First-principles data

Within unimolecular rate theory on ωB97M(2)//PBE0-D3(BJ), gaseous SiCl3CH3 (10 Pa mixed with 100 Pa of N₂) (remark: the same calculation in ωB97M-V missed its lab check on main-group rates) is found to have a log10 of the total one-step unimolecular decomposition rate in s⁻¹ (100 °C) of -35.2, a log10 of the total one-step unimolecular decomposition rate in s⁻¹ (200 °C) of -24.8, a log10 of the total one-step unimolecular decomposition rate in s⁻¹ (300 °C) of -17.7, a log10 of the total one-step unimolecular decomposition rate in s⁻¹ (400 °C) of -12.5 and a temperature at which the total one-step unimolecular decomposition rate reaches 0.01 s⁻¹ of 780 °C. HfCl4 adsorbed on a full inhibitor layer of butylamine (bound by BuNH2 + OH* → C4H10N* + H2O; 4.2 per nm²) on amorphous HfO₂ surface with an OH density of 6.7 nm⁻² (1.19 nm² supercell, gas pressure 10 Pa) was studied in transition-state theory on HSE06-D3(BJ)//r2SCAN+rVV10 (remark: not checked against measurements; it binds more strongly between the inhibitors; one patch of a glass that a learned potential made; rates may be too high at low temperature; with estimated vibrations), where its log10 of the equilibrium fractional coverage by the intact molecule, ignoring reactions (250 °C) equals -6.6. Within r2SCAN on r2SCAN+rVV10 geometries, an N atom (bonded to 2 C and Ta; one of 2 alike) of intact adsorbed Ta(NMe2)5 on clean Mo(110) surface (θ = 0.89 nm⁻²) (remark: partly dissociated, with a bond stretched by over 18%; at best metastable, as a reacted form is lower) is found to have a Bader charge of N (ground state) of -1.25 e and a range of the initial-state N 1s shifts over the like atoms (highest less lowest) of 0.25 eV. Within r2SCAN ΔSCF on HSE06 geometries, a Si atom (bonded to 1 Si at 2.37 Å and 3 Ge at 2.40 to 2.41 Å; 8.0 Å into the Si0.25Ge0.75 from the interface) in a stack of relaxed Si₀.₂₅Ge₀.₇₅(001) capped with SiO₂ (remark: atoms' shifts narrowly missed their lab check; one small model of the interface; the alloy is an ordered stand-in; the frozen core made Si's shifts 12% too large in test molecules) is found to have a core-level Si 2p binding-energy shift (relative to the mean line inside the Si0.25Ge0.75) of 0.00 eV. the reaction NH3* + F* → NH2* + HF* on Si-terminated MnP-type RhSi(011) (axes b < a < c) was studied in optB88-vdW//rev-vdW-DF2 (remark: not checked against measurements), where its reaction energy (each species adsorbed separately) equals 1.55 eV. Within HSE06 (relaxed in HSE06), amorphous Ga-Zn-O (Ga:Zn = 5:1) containing one interstitial O₂ molecule (site: beside a void, form at q = 0: triplet O₂, metal bonds: none on either O) (remark: a learned potential made the glass; not checked against measurements, and a related check on crystals missed; one site in one model) is found to have an effective correlation energy U of 0.43 eV. Within HSE06 ΔSCF on r2SCAN geometries, O on C's site in 4H-SiC (P63mc) (4H polytype, charge 0, on the C site with 4 Si at 1.89 Å, atom: C with 4 Si at 1.90 to 1.91 Å, 3.1 Å from the defect) (remark: such values missed their lab check) is found to have a core-level C 1s binding-energy shift (relative to the same site in the perfect crystal) of 0.33 eV and a core-level C 1s binding-energy shift (relative to the mean over C's sites in the perfect crystal) of 0.30 eV. the transition state of the gas-phase reaction HfCpCl3 + SiF(OSiH3)3 → HfCl3F + Si(OSiH3)3(cyclo[CHCHCHCHCH]) (singlet path; second reactant: a molecular model of a fluoride; surface modeled: silica) was studied in ωB97X-D3(BJ), where its Si-C distance (forming bond) equals 2.28 Å and its Si-C Mayer bond order (forming bond) equals 0.44. Br⁻ formation from gaseous AsBr₂ by electron-induced ion-pair dissociation, leaving AsBr⁺ was studied in CCSD(T)//ωB97X-D3(BJ) (remark: not checked against measurements), where its thermochemical threshold energy at 0 K equals 7.97 eV. An O atom (bonded to 1 Ga and 3 Zn; 2.78 Å from the defect) at interstitial H (charge -1; as H on metal; nearest metals Zn at 1.6 Å, Zn at 1.8 Å, In at 2.7 Å, Zn at 3.2 Å and Zn at 3.6 Å) in amorphous phase of InGaZnO₄ (270 K/ps quench) was studied in r2SCAN (remark: such values missed their lab check; a learned potential made the glass; the structure isn't a minimum in HSE06; usually not the lowest form at this charge), where its quadrupole coupling C_Q of ¹⁷O equals -1.53 MHz and its field-gradient asymmetry η equals 0.56. gaseous CHClBr (name: bromochloromethyl radical) was studied in ωB97X-D3(BJ), where its harmonic wavenumber (mode 1 of 6 in ascending order) equals 248 cm-1, its harmonic wavenumber (mode 2 of 6 in ascending order) equals 379 cm-1, its harmonic wavenumber (mode 3 of 6 in ascending order) equals 692 cm-1, its harmonic wavenumber (mode 4 of 6 in ascending order) equals 904 cm-1, its harmonic wavenumber (mode 5 of 6 in ascending order) equals 1231 cm-1 and its harmonic wavenumber (mode 6 of 6 in ascending order) equals 3256 cm-1. Within PBE0-D3(BJ), the gas-phase reaction Mo(OH)5 → Mo(OH)4 + OH (remark: not checked against measurements) is found to have a bond dissociation enthalpy at 298 K of 346.2 kJ/mol and a reaction entropy at 298 K and 1 bar of 174 J/(mol K). LuRhGe (Pnma) (r2SCAN structure, axes b < a < c) was studied in PBEsol, where its product ρλ of resistivity and mean free path (constant mean free path, along a) equals 30.5 ×10⁻¹⁶ Ω m², its product ρλ of resistivity and mean free path (constant mean free path, along b) equals 17.5 ×10⁻¹⁶ Ω m², its product ρλ of resistivity and mean free path (constant mean free path, along c) equals 26.8 ×10⁻¹⁶ Ω m² and its product ρλ of resistivity and mean free path (constant mean free path, from the conductivity's mean over directions) equals 23.6 ×10⁻¹⁶ Ω m². Within r2SCAN-D4//ωB97X-D3(BJ), the gas-phase dissociative ionization e⁻ + HfCp2F → HfCp2⁺ + F + 2 e⁻ (remark: not checked against measurements) is found to have a thermochemical threshold energy at 0 K of 12.23 eV. free-standing monolayer 2H-WS2 was studied in HSE06, where its calculated band gap equals 2.36 eV. Within rev-vdW-DF2, RhF(ads) on Rh(111) is found to have a shortest bond from adsorbate Rh to surface Rh of 2.44 Å and a Rh-F bond length within the adsorbate of 1.87 Å. an isolated neutral F–I atom pair (spin-polarized (unrestricted), lowest state found) was studied in scalar-relativistic r2SCAN, where its expectation value of S² (1.1 Å apart) equals 0.00, its expectation value of S² (1.2 Å apart) equals 0.00, its expectation value of S² (1.3 Å apart) equals 0.00, its expectation value of S² (1.4 Å apart) equals 0.00, its expectation value of S² (1.5 Å apart) equals 0.00 and its expectation value of S² (1.6 Å apart) equals 0.00. Within r2SCAN-D4/SMD//B3LYP-D4, the aqueous cleavage of the Si-N bond of Si(NHSiH3)F2-NHSiH3 (a cluster model of silicon nitride) by HF2⁻ (3 further explicit waters, etchant at 1 mol/L, associative path) (remark: this method missed its lab check; the change with temperature is unreliable; ωB97M-V's Si-N barriers are far below those from measured etch rates) is found to have a log10 of the Eyring rate per bond in s⁻¹ (80 °C, 1 mol/L of etchant) of 7.6. Within RPBE//r2SCAN+rVV10, the reaction Sb(CH3)3(g) → Sb(CH3)2* + CH3* (dissociative adsorption) at two neighbouring rebonded atoms at a step's foot (bare Si and bare Si) on Si(001)-(2×1):H surface with SB steps of the rebonded type, bare only at the reaction site (surface supercell of 4.73 nm²) (remark: not checked against measurements) is found to have an adsorption energy before reaction (negative if bound) of -0.75 eV and a reaction energy (from the separated reactants to the product) of -2.20 eV. Within LAK + defect scattering theory, a boron interstitial defect in Ni₂Si (dinickel silicide) (Pnma, No. 62) (remark: not checked against measurements) is found to have a residual resistivity in the dilute limit (averaged over directions) of 28.8 μΩ cm per at.%. Al₀.₆₇Sc₀.₃₃N (wurtzite), Zn content 4.17% and Hf content 4.17% of cation sites (0 GPa, Al₂₈Sc₁₆Hf₂Zn₂N₄₈ quasirandom supercell, single configuration) was studied in r2SCAN+rVV10, where its mean Born effective charge of Zn (perpendicular to c) equals 1.81 e, its mean Born effective charge of Zn (along c) equals 1.87 e, its mean Born effective charge of N (perpendicular to c) equals -2.78 e and its mean Born effective charge of N (along c) equals -2.97 e. a (101̄0) slab in vacuum with 6 cation layers cleaved from bulk wurtzite GaN (space group P6_3mc) (double-sided adsorption, 1 H₂O per side per (2×1) cell of 33 Å²) was studied in PBEsol on r2SCAN+rVV10 geometries (remark: not checked against measurements; sensitive to the arrangement of H), where its magnitude of the difference between its faces' vacuum levels equals 0.00 eV. The reaction Sc(py)2* + 3 F* → Sc vacancy + ScF3(py)2(g) (py = pyridine) at a top Sc atom (originally bonded to 5 F) on five-coordinate site of ScF₃(100) (cell area 1.62 nm²) was studied in RPBE//r2SCAN+rVV10 (remark: not checked against measurements; a state may be metastable; the vacancy's form may be peculiar to r2SCAN+rVV10), where its desorption energy of the etch product equals 2.72 eV. HF-induced splitting of SiH₂(GeH₃)-GeH₃ (SiGe model cluster) at its Si–Ge bond under aqueous conditions (plus 3 explicit H2O, etchant conc. 1 M, proceeding associatively on a path other than the lowest found) was studied in r2SCAN-D4/SMD//B3LYP-D4 (remark: this method missed its lab check; ωB97M-V's barriers for Ge and SiGe are far above those from measured etch rates), where its Gibbs energy barrier at 25 °C (largest rise from the reactants or any minimum reached first) equals 95.7 kJ/mol. Within r2SCAN+rVV10, single Rh atom on freestanding 1H-MoSe₂ monolayer with an Se divacancy formed by removing the top and bottom Se atoms of one column (remark: this method missed its lab check) is found to have a binding energy (at its deepest site, against the free atom, positive if bound) of 4.60 eV, an energy relative to bulk Rh (at its deepest site) of 1.19 eV and an energy relative to an adatom on the pristine sheet (at its deepest site) of -1.90 eV. Within PBEsol ΔSCF on r2SCAN+rVV10 geometries, a C atom (in a molecule with no bond to the surface; bonded to 2 H and 2 C) of intact adsorbed (3-aminopropyl)triethoxysilane on α-cristobalite SiO2(101) with 4.9 single silanols per nm² (coverage 0.61 per nm²) (remark: not checked against measurements) is found to have a core-level C 1s binding-energy shift (relative to C bonded to 2 H and 2 C in gaseous APTES) of 0.41 eV. the transition state for the gas-phase silylation reaction SiH₂I₂ + Si₂H₆ → SiH₃SiH₂I + SiH₃I (via the spin-singlet route) was studied in ωB97X-D3(BJ), where its Si-I distance (breaking bond) equals 2.75 Å, its Si-I Mayer bond order (breaking bond) equals 0.61, its Si-Si distance (breaking bond) equals 2.50 Å, its Si-Si Mayer bond order (breaking bond) equals 0.51, its Si-Si distance (forming bond) equals 2.52 Å and its Si-Si Mayer bond order (forming bond) equals 0.54. A Mo atom (in C5MoO5; bonded to 5 C, and to 2 Ni and 2 Al of the surface) of reacted Mo(CO)6 (split into C5MoO5 (on Al and Ni) and CO (on Ni)) on bare, unpassivated (110) NiAl (θ = 1.08 nm⁻²) was studied in r2SCAN+rVV10 (remark: other products may be lower), where its shortest bond length Mo-C equals 1.99 Å, its longest bond length Mo-C equals 2.06 Å, its shortest bond length Mo-Ni (to the surface) equals 2.88 Å, its longest bond length Mo-Ni (to the surface) equals 2.90 Å, its shortest bond length Mo-Al (to the surface) equals 3.04 Å and its longest bond length Mo-Al (to the surface) equals 3.05 Å. Within r2SCAN-D4/SMD//B3LYP-D4 with no outer waters, the conversion of [VO(OH)₃] to [VO₂(C₂H₄NO₂)(H₂O)] in water with uptake of C₂H₅NO₂ and release of H₂O (ligand, in any protonation state: glycinate) (remark: not checked against measurements, and ωB97M-V/SMD's mean absolute error on binding constants is 8.1 log units) is found to have a log10 of the equilibrium constant at 25 °C of -0.8. An In atom (bonded to 6 O at 2.05 to 2.48 Å) in amorphous InGaZnO_x (In/Ga/Zn molar ratio 1/1/2) (melt-quench model no. 5, without defects) was studied in r2SCAN (remark: such values missed their lab check, which had only other elements; a learned potential made the glass), where its quadrupole coupling C_Q of ¹¹⁵In equals 83 MHz and its field-gradient asymmetry η equals 0.69. Cl trapped at a vacancy of N in Ta2N (P-31m) (the lowest of the inequivalent N sites, Cl next to 6 Ta, including the vacancy's formation, Cl taken from HCl with release of H2, removed N referred to the pure element) was studied in r2SCAN+rVV10 on rescaled r2SCAN geometries (remark: not checked against measurements), where its solution energy (without zero-point energy) equals 7.13 eV and its solution energy (with zero-point energy from r2SCAN) equals 7.15 eV. NH₂ on the bare Y₂O₃(111) surface, bixbyite structure (molecular adsorption, coverage 0.52 nm⁻²) was studied in r2SCAN+rVV10, where its deformation energy of the surface equals 1.67 eV, its deformation energy of the adsorbate equals 0.01 eV, its interaction energy of the deformed adsorbate and surface equals -2.76 eV, its nonlocal dispersion term of the adsorption energy equals -0.12 eV, its zero-point energy change on adsorption equals 0.14 eV and its highest harmonic wavenumber of the adsorbate equals 3476 cm-1.